DFT-r2SCAN run on P diffusion along the Σ3 (111)[1-10] symmetric tilt grain boundary in fcc Rh (remark: this method missed its lab check) finished: solute segregation energy from the preferred site in bulk rhodium (negative for binding) = -0.07 eV